Computed values

formula	symmetry	case	theory	result
Zn8B12O25	P-43m, No. 215	-	r²SCAN+rVV10	electron self-trapping energy 0.91 eV; depth of the self-trapped electron's level 1.92 eV; depth of the level of an electron self-trapped on Zn 1.92 eV
Be8Zn2Se7S3	P1, No. 1	(10-3) face	r²SCAN+rVV10	surface energy 0.7 J/m²
CeSc3In4B8O24	R-3, No. 148	-	HSE06 hybrid DFT	calculated band gap with spin-orbit coupling 3.35 eV; density 4.68 g/cm³; energy above competing phases 23 meV/atom
Cd7Mg8AgTe16	P1, No. 1	-	r2SCAN meta-GGA	magnetic moment 0.0 μB per atom
ZrN	P63/mmc, No. 194	(10-10) face	r2SCAN meta-GGA	adsorption energy of whole CH4 in r2SCAN -0.17 eV
Hg3Ge23	Pm-3n, No. 223	-	HSE06 hybrid DFT	calculated least direct gap 1.52 eV; calculated band gap with spin-orbit coupling 1.04 eV
Mn2C	P-31m	(11-21) surface	r2SCAN meta-GGA	work function 4.3 eV
TiSeS	Imma	-	r2SCAN meta-GGA	magnetic moment 0.0 μB per atom
InSc28As18Te14	P-3m1, No. 164	without spin polarization	r²SCAN+rVV10	density 5.02 g/cm³; cohesive energy 4.93 eV/atom; states at Fermi level 0.146 per eV per atom
Rh3In2P	P4132	-	DFT (PBEsol)	magnetic moment 0.0 μB per atom
Pd4CsSe2Cl4	I-42m, No. 121	-	r2SCAN meta-GGA	shear modulus 8 GPa; Young's modulus 23 GPa
TlSbO3	P6322	(0001) surface	r²SCAN+rVV10	surface energy 0.1 J/m²